Computed values

compound, space group, case, method, result
LuTaO4, "P2/c, no. 13", uniaxially strained by +0.75% along [100], PBE, mean transverse normal strain -0.365 %
CuBiSCl2, Cmcm, "+2% uniaxial strain along [100], other dimensions held", PBE+D3(BJ), ⟨dNN⟩ 2.556 Å; min. Bi–1NN distance 2.717 Å; longest Bi–neighbour distance in the first coordination sphere 3.156 Å